Simulation summary

PW91+SOC predicts that molybdenum phosphide (P-6m2) has an electronic DOS in a window of about ±0.2 eV centered on the Fermi energy of 0.392 states/eV per atom and an average Fermi velocity of 6.158 10⁵ m/s. r2SCAN+D3(BJ) gives WMo2ReS8 (Pmm2) (+2% axial strain in the [100] direction) a longest Re–neighbour distance in the first coordination sphere of 2.399 Å and an average transverse strain of -0.484 %.